DFT results

CoFeTe2 [No. 164] | LDA (VWN) | DOS within ~0.4 eV of E_F 1.111 states/eV per atom
Al2NP [No. 25] | DFT (LDA) | DOS within ~0.4 eV of E_F 0.047 states/eV per atom
AgAuCa6In4 [No. 139] | DFT-HSE06 | DOS within ~0.4 eV of E_F 0.439 states/eV per atom
GePt3Se4Te4 [No. 8] | rVV10 | DOS within ~0.4 eV of E_F 0.357 states/eV per atom | Hill-averaged shear modulus G_H 25.82 GPa | E_VRH 66.12 GPa | highest Γ-point phonon frequency of the simulation cell 180.3 1/cm | ν_H 0.281 | longitudinal wave velocity of the polycrystalline aggregate 3.190 km s⁻¹
AlY3Zn2 [No. 12] | DFT-HSE06 | DOS within ~0.4 eV of E_F 0.584 states/eV per atom
SnVZr [No. 139] | AM05 | DOS within ~0.4 eV of E_F 0.763 states/eV per atom
PbSi2 [No. 10] | DFT (LDA) | DOS within ~0.4 eV of E_F 0.191 states/eV per atom
ZrTiN [Cmmm] | DFT-HSE06 | DOS within ~0.4 eV of E_F 0.384 states/eV per atom | highest Γ-point phonon frequency of the simulation cell 594.1 1/cm | ΔH_mix relative to Zr2N (Pnnm) and Ti2N (Pnnm) 41.11 meV/atom
InLu2Zn [No. 123] | DFT-HSE06 | DOS within ~0.4 eV of E_F 0.472 states/eV per atom | highest Γ-point phonon frequency of the simulation cell 156.0 1/cm
NbTi2Zn [No. 65] | DFT-r2SCAN | DOS within ~0.4 eV of E_F 1.207 states/eV per atom | highest Γ-point phonon frequency of the simulation cell 248.6 1/cm
BiSbSe6Sn3 [No. 149] | HSEsol+SOC | DOS within ~0.4 eV of E_F 0.132 states/eV per atom
TaVSn2 [I4mm] | HSE03 | DOS within ~0.4 eV of E_F 0.620 states/eV per atom | highest Γ-point phonon frequency of the simulation cell 275.1 1/cm
AsCuSr [No. 187] | BEEF-vdW | DOS within ~0.4 eV of E_F 0.204 states/eV per atom
Al2Co3Fe3V4 [No. 139] | optPBE-vdW | DOS within ~0.4 eV of E_F 1.043 states/eV per atom | spin polarization P close to the Fermi level 31.22 % | maximum site-projected spin moment 1.227 Bohr magnetons | ΔH_mix relative to V2Fe3Al (P4/mmm) and V2Co3Al (P4/mmm) 4.617 meV/atom
Co6LuScTi4 [No. 139] | DFT-PBEsol | DOS within ~0.4 eV of E_F 0.939 states/eV per atom | spin polarization P close to the Fermi level -1.53 % | Hill-averaged shear modulus G_H 51.76 GPa | E_VRH 139.5 GPa | maximum site-projected spin moment 0.229 Bohr magnetons | ΔH_mix relative to ScTi2Co3 (P4/mmm) and LuTi2Co3 (P4/mmm) 1.634 meV/atom
GeNb4Se4Si3 [No. 121] | rVV10 | DOS within ~0.4 eV of E_F 0.470 states/eV per atom | Hill-averaged shear modulus G_H 36.18 GPa | E_VRH 90.98 GPa | highest Γ-point phonon frequency of the simulation cell 450.4 1/cm | ν_H 0.257